amorphous InGaZnO4 of low density (4.75 g/cm³), Ga atom (with a share of the trapped electrons; neighbours O at 1.84, 1.93 and 1.95 Å; nearest metal Zn at 2.40 Å; 3.74 Å from the defect) at an O vacancy holding one H (charge -1; as H on metal; the missing O was bonded to 1 Ga and 3 Zn; nearest metals Ga at 1.7 Å, Zn at 1.8 Å, Zn at 2.1 Å, Ga at 3.7 Å and In at 3.7 Å) by HSE06 on r2SCAN geometries (remark: such values missed their lab check; a learned potential made the glass; it may ionize in a larger cell; metals trap two of the electrons, and in HSE06 such forms are almost never as stable as charge +1) -> nuclear quadrupole coupling constant C_Q of ⁷¹Ga 30.9 MHz, quadrupole asymmetry parameter η 0.77